DFT results

At the TM level, Sr4PdAu3 (Pmm2) (-0.75% uniaxial strain along [001]) shows a theoretical bandgap of 0.00 eV.